DFT results

| Formula | Space group | Case | Functional | Remark | Result |
|---|---|---|---|---|---|
| glassy InGaZnO₄ | - | In atom (neighbours O at 2.03, 2.09, 2.11, 2.22 and 2.26 Å; nearest metal Zn at 3.07 Å; 2.07 Å from the defect) at an O vacancy (charge +2; the missing O was bonded to 3 In; nearest metals In at 2.1 Å, In at 2.2 Å, In at 2.2 Å, Zn at 3.0 Å and In at 3.2 Å) | HSE06 ΔSCF on r2SCAN geometries | not checked against measurements; a learned potential made the glass; without the cell's charged background, about 0.2 eV higher per unit of positive charge | XPS chemical shift ΔEb of the In 3d level relative to its mean in the defect-free film 0.30 eV |
| gaseous XeF | - | name: xenon monofluoride | B2GP-PLYP-D3(BJ)//ωB97X-D3(BJ) | not checked against measurements | first vertical ionization energy 11.86 eV; adiabatic ionisation energy 10.44 eV; vertical electron affinity 3.06 eV; adiabatic electron affinity (anion is a weakly bound complex of fragments) 3.49 eV; vertical electron detachment energy of the weakly bound anionic fragment complex 3.55 eV |
| gas-phase reaction ZnMe(NC4H8) → ZnMe + NC4H8 | - | NC4H8: pyrrolidino | PBE0-D3(BJ) | not checked against measurements | bond strength as the dissociation enthalpy at T = 298 K 266.5 kJ/mol; ΔS_rxn at 298 K and 1 bar 154 J/(mol K) |
| slab model of the tetragonal Hf₀.₅Zr₀.₅O₂ (112) surface (P42/nmc, free-standing, 8 cation layers) | - | indexed with a = 3.6 Å, b = 3.6 Å, c = 5.2 Å, alternating Hf/Zr layers, coverage of 1 H₂O per 37 Å² surface cell on each side | r2SCAN+rVV10 | not checked against measurements; it may have no barrier to the lower form; sensitive to the arrangement of H; only metastable | layer-averaged cation Bader charge (cation layer 7, numbered from the side with the higher vacuum level) 2.65 e; layer-averaged cation Bader charge (cation layer 8, numbered from the side with the higher vacuum level) 2.64 e |
| α-alumina | R3̄c, No. 167 | germanium-on-aluminum substitution, charge state +1 | r²SCAN | - | mean Bader charge on 3 O atoms at 1.8 Å from the defect centre -1.54 e; mean Bader charge on 3 O atoms at 2.0 Å from the defect centre -1.57 e; QTAIM charge of a single Al atom 2.7 Å away from the defect centre 2.52 e; mean Bader charge on 3 Al atoms at 2.8 Å from the defect centre 2.52 e; mean Bader charge on 3 O atoms at 3.2 Å from the defect centre -1.68 e; mean Bader charge on 2 Al atoms at 3.3 Å from the defect centre 2.52 e |
| disilicon dinitride oxide (Si₂ON₂) | Cmc2₁, No. 36 | palladium-on-silicon substitution | G0W0@r2SCAN + r2SCAN relaxation energies | less sure for a partly filled d or f shell; the host's gap may be too narrow; a doubtful quasiparticle; not converged with the cell's size; not checked against measurements | (+/0) defect level above the top of the valence band 1.49 eV |
| gas-phase dissociative electron attachment e⁻ + SnH(OMe) → Sn(OMe)⁻ + H | - | - | r2SCAN-D4//ωB97X-D3(BJ) | not checked against measurements | thermochemical onset at 0 K 1.55 eV |
| NiAl | Pm-3m | Cl trapped at a vacancy of Ni, Cl next to 8 Al and 6 Ni | r²SCAN | - | energy quantum of the softest of the three localised chlorine vibrations with the host held fixed 14 meV; Cl LVM energy (middle of 3 modes, fixed host) 14 meV; ħω_max of the three Cl modes (fixed host) 14 meV |
| the reaction CH3NH* → CH3N* + H* on Si-terminated TaSi2(10-12) | - | - | RPBE//rev-vdW-DF2 | not checked against measurements | reaction energy for separately adsorbed reactants and products 0.02 eV |
| substitutional N on the O site in amorphous Ga-Zn-O (Ga:Zn = 1:5) | - | at the oxygen site with four zinc nearest neighbours at 1.90, 1.95, 1.99 and 2.06 Å prior to defect formation | r²SCAN | a learned potential made the glass; not checked against measurements, and a related check on crystals missed; one site in one model | reaction energy ΔE for V_O (charge 0) + ½N₂ → filled site (charge -1) with EF at the conduction band minimum (negative if favourable) -0.02 eV; reaction energy ΔE for V_O (charge +2) + ½N₂ → filled site (charge -1) with EF at the conduction band minimum (negative if favourable) -0.07 eV |
| second transition state in the aqueous cleavage of the Si-Si bond of Si(GeH3)2(OH)-SiH3 (a cluster model of SiGe) by F⁻ | - | 3 further explicit waters, etchant at 1 mol/L, associative path; at this point: Si-Si breaks | ωB97M-V/SMD//B3LYP-D4 | - | Si-Si Wiberg bond order (bond to the leaving group) 0.07; IAO-derived charge of the silicon center 1.16 e; IAO atomic charge on the departing Si atom -0.28 e |
| one neon atom on suspended defect-free monolayer 1H-MoS₂ | - | activated complex for permeation | HSE06-D3(BJ) on r2SCAN+rVV10 geometries | - | theoretical zone-center energy gap in a periodic sheet of 81 atoms 1.35 eV |
| an O vacancy near the interface of amorphous HfO2 on amorphous InGaZnO4 | - | 1.4 Å into the amorphous InGaZnO4 from interface 1, at a site bonded to 1 Ga + 2 Zn | HSE06 | one site in one model; the carrier is trapped on other atoms nearby; this method missed its lab check | isotropic 115In hyperfine splitting constant of the atom bearing the most spin density, in the +1 charge state 2474.4 MHz |
| an As dangling bond (backed by one Al, one Ga and one In) near the interface of Al2O3 on As-terminated In0.5Ga0.5As(001) | - | 1.0 Å into the In0.5Ga0.5As from interface 2, the lower As-terminated (001) face of In0.5Ga0.5As against Al2O3, total charge 0, reaction: As• + H2 → As-H + H | r2SCAN+rVV10 + transition-state theory with a kT/h prefactor | one path at one site in one model; the released atom ends up bonded, not free; not checked against measurements | log10(kf/s⁻¹) with zero-point energy correction at 125 °C 4.1; log10(kf/s⁻¹) with zero-point energy correction at 400 °C 7.9 |
| the gas-phase dissociative ionization e⁻ + Ni(CNMe) → Ni + CNMe⁺ + 2 e⁻ | - | CNMe: methyl isocyanide | CCSD(T)//ωB97X-D3(BJ) | not checked against measurements; some of this molecule's thresholds have a large triples correction | thermochemical onset at 0 K 13.25 eV |
| substitutional N at the O site in a-InGaZnO with In:Ga:Zn = 2:1:1 | - | - | DD-PBE0 | a learned potential made the glass; not checked against measurements, and a related check on crystals missed | RMS deviation of the O vacancy filling reaction energy from its site average (source ½N₂, q = 0 unfilled and -1 filled, electron chemical potential at the CBM) 0.56 eV; RMS deviation of the O vacancy filling reaction energy from its site average (source ½N₂, q = +2 unfilled and -1 filled, electron chemical potential at the CBM) 0.67 eV |
| β-Si₃N₄(0001) with OH and NH coverages of 6.0 and 6.0 nm⁻² | - | etch step (*N)2(*NH)Si(OH) + HCl(g) → (*N)(*NH)SiCl(OH) + *NH (HCl breaking the Si-N back bond (to *N)), cell area 1.50 nm² | transition-state theory on rev-vdW-DF2//r2SCAN+rVV10 | r2SCAN+rVV10 missed its lab check on barriers; the surface is metastable, as it has a lower form | log10(r/s⁻¹) for barrier crossing per vacant site from the gas at 1 Torr and 25 °C -41.1; log10(r/s⁻¹) for barrier crossing per vacant site from the gas at 1 Torr and 250 °C -22.5; log10(r/s⁻¹) for barrier crossing per vacant site from the gas at 1 Torr and 600 °C -12.5; log₁₀ of the surface reaction rate constant k (s⁻¹) from the adsorbed state at 25 °C -36.4; log₁₀ of the surface reaction rate constant k (s⁻¹) from the adsorbed state at 250 °C -15.6; log₁₀ of the surface reaction rate constant k (s⁻¹) from the adsorbed state at 600 °C -4.5 |
| gaseous Sn(vinyl)3 | - | name: trivinyltin | B2GP-PLYP-D3(BJ)//ωB97X-D3(BJ) | not checked against measurements | first vertical ionization energy 7.09 eV; adiabatic ionisation energy 6.14 eV; vertical electron affinity 1.29 eV; adiabatic electron affinity EA_ad 1.96 eV; vertical detachment energy of the anion 2.52 eV |
| cubic yttrium oxide | - | rhodium-on-yttrium substitution, Wyckoff 8a site, 6-fold coordinated by O, mean neighbour distance 2.28 Å | HSE06 | this charge state isn't settled | Rh–O nearest-neighbour bond length for charge -3 2.04 angstrom; distance of the Rh atom from the lattice site, charge -3 1.25 angstrom; Rh–O nearest-neighbour bond length for charge -4 2.08 angstrom; distance of the Rh atom from the lattice site, charge -4 1.39 angstrom |
| zinc blende SiGe | F4̄3m, No. 216 | Brᵢ diffusion, an ordered alloy, path: the lowest for long-range travel, charge -1 | HSE06 | a rival form or path lies close; not checked against measurements | migration volume (positive if pressure raises the barrier) 1.2 Å³; rate of change of the diffusion barrier with equibiaxial tensile strain in the (001) plane, lowest value over orientations -39 meV/%; strain derivative of the migration barrier for biaxial strain in the (001) plane (tensile positive), maximum over orientations 54 meV/%; (∂Em/∂ε)_min over orientations, uniaxial stress along [110], tension positive -52 meV/%; maximum strain derivative of the migration barrier over orientations, uniaxial stress along [110] (tensile strain positive) 85 meV/% |
| one Hf atom replacing one Si atom 1.5 Å under the Si-terminated (111) face of CoSi₂ | - | - | BEEF-vdW on rescaled rev-vdW-DF2 geometries | the same calculation in rev-vdW-DF2 missed its lab check on pure metals; the thin clean slab is slightly more stable with its upper planes slid | substitutional energy of Hf at the Si site (μ_Hf and μ_Si from the pure solids) 0.40 eV; energy change on moving the impurity to this site from an equivalent site 6.1 Å below the surface -0.05 eV |
| decomposition of surface-bound MoO₂Br₂ to surface-bound MoOBr₂ and O on Mo(110) with 10.7 coadsorbed H atoms per nm² | - | supercell area of 1.12 nm² | rev-vdW-DF2 | this method missed its lab check on clean surfaces' barriers; the layer rearranges into a higher form than its reference, and a lower one may exist | transition-state level on the energy profile, with the gas-phase reactant as zero -3.91 eV; ETS(covered) − ETS(clean), both relative to the gas phase 1.17 eV |
| elementary step Ir(acac)2* + H* → Ir(acac)* + acacH* over Ir(111) | - | Hacac: acetylacetone (enol), acac: acetylacetonate | r2SCAN+rVV10//rev-vdW-DF2 | the same calculation in rev-vdW-DF2 missed its lab check; the saddle is only one stage's, and another may be higher; the barrier may be too low, as DFT didn't follow the whole path; DFT didn't follow the whole path | Ea relative to separately adsorbed reactants 1.10 eV |
| wurtzite gallium nitride | P6₃mc, No. 186 | cobalt-on-gallium substitution, spin state with total moment 4 μB for defect charge 0 and 3 μB for defect charge -1 | DD-r2SCAN | such values missed their lab check | Franck–Condon relaxation energy in charge state 0 after a vertical transition from charge state -1 0.52 eV; mean number of phonons emitted (Huang–Rhys factor) on relaxing in charge state 0 from the charge -1 geometry 7.5; effective phonon frequency ħΩ for charge state 0 in the 0/-1 configuration coordinate diagram 64 meV; Franck–Condon relaxation energy in charge state -1 after a vertical transition from charge state 0 0.52 eV; mean number of phonons emitted (Huang–Rhys factor) on relaxing in charge state -1 from the charge 0 geometry 7.7; effective phonon frequency ħΩ for charge state -1 in the 0/-1 configuration coordinate diagram 62 meV |
| the Y vacancy on Y-terminated CrB-type YSi(010) | - | ideal cut, lowest-energy termination | RPBE | not checked against measurements; uses lower magnetic states in which it wasn't relaxed; this ideal face wouldn't be stable in equilibrium | effective formation energy at 300 °C relative to the stoichiometric bulk crystal 0.54 eV |
| ZrSi2 | Cmcm | Zr vacancy | PBEsol + dilute-defect thermodynamics with r2SCAN vibrations | the same calculation in r2SCAN missed its lab check on diffusion in compounds | log10 of the equilibrium defect concentration per lattice site at 400 °C in the stoichiometric crystal -9.5; log10 of the equilibrium defect site fraction (per lattice site) at 400 °C, 0.2 at.% Si excess -3.1; log10 of the equilibrium defect site fraction (per lattice site) at 400 °C, 0.2 at.% Zr excess -23.3 |
| cluster of 6 Sn atoms on a MoS₂ monolayer | - | lowest total energy among the structures sampled, no cluster-surface reaction | rev-vdW-DF2 | the same calculation in r2SCAN+rVV10 missed its lab check; the program warned about an electronic state | binding energy per atom relative to free atoms (positive = bound) 2.78 eV |
| BiPdSe | P2₁3, No. 198 | r2SCAN-relaxed structure | LAK | - | Sharvin conductance per unit area through the (001) plane 0.254 ×10¹⁵ S/m²; Sharvin conductance per unit area through the (110) plane 0.243 ×10¹⁵ S/m²; Sharvin conductance per unit area through the (111) plane 0.244 ×10¹⁵ S/m² |
| gaseous MoCp(CO)2(NO)⁻ | - | doublet, anion of: dicarbonyl(cyclopentadienyl)(nitrosyl)molybdenum | ωB97X-D3(BJ) | - | Hirshfeld-integrated spin density on each CO fragment 0.04; Hirshfeld spin population on the nitrosyl ligand 0.93 |
| B-Ta2O5 | C2/c | interstitial Ru | r²SCAN | the spin is unsure; a lower state may be missing | number of unpaired electrons per defect of charge +6 2; number of unpaired electrons per defect of charge +5 3; number of unpaired electrons per defect of charge +4 2; number of unpaired electrons per defect of charge +3 1; number of unpaired electrons per defect of charge +2 0.0; number of unpaired electrons per defect of charge 0 0.0 |
| the reaction Rh(acac)(CO)2* → Rh(CH3C(O)CHC(CH2)O)(CO)2* + H* on Rh(111) precovered with 5.7 NH per nm² | - | 1.57 nm² cell, acac: acetylacetonate | rev-vdW-DF2 | the barrier may be too high, as the path starts above the reactants' lowest state | carbon-hydrogen distance in the activated complex (bond being broken) 1.41 angstrom; modulus of the imaginary harmonic frequency of the transition structure on a rigid slab 714 cm-1; total net Bader charge of the adsorbed species in the TS geometry -0.65 e; ZPVE correction to the forward barrier height -0.17 eV |
| a-HfO₂ (6.7 OH/nm²) | - | reaction O-H* + HfCl4 → O-HfCl3* + HCl at a full inhibitor layer of butylphosphonic acid (bound by BuPO3H2 + OH* → PC4H10O3* + H2O; 3.3 per nm²), less one molecule per cell,, surface cell area 1.19 nm² | r2SCAN+rVV10 | not checked against measurements; an unconfirmed saddle; one patch of a glass that a learned potential made | ETS relative to the separated reactants -1.60 eV; transition-state energy relative to the adsorbed state 0.24 eV; inhibitor-induced shift in transition-state energy (inhibited minus uninhibited surface, each at its best site) 0.04 eV |